Calculated properties

Formula, Space group, Functional, RI, Double refraction
AuCd2YSe4, "P-3m1, #164", "r²SCAN, of the electrons alone, at long wavelengths", 2.447, 0.198